MnPtAu2 (space group P4/mmm) by LDA (remark: not the ground state; without LO-TO splitting) → highest Γ-point phonon frequency 194 cm^-1
ScCr2Ge2 (space group I4/mmm), -1.5% biaxial strain in the (001) plane by HSE06 → D(E) averaged from about 0.2 eV below to about 0.2 eV above E_F 0.246 states/eV per atom, largest on-site spin moment 3.552 μ_B, strain energy E_s 4.291 meV/atom, average in-plane stress (tensile positive) -2.715 GPa
Mg2Sn2SiO8 (space group C2/m) by MACE-MPA-0 (machine-learned potential) → atomic volume 11.8 Å3/atom
Ga4AlSb5 (space group Cm), +1.6% biaxial strain in the (11-20) plane by r2SCAN → longest Ga–neighbour distance in the first coordination sphere 2.694 Å, (11-20) out-of-plane strain -0.803 %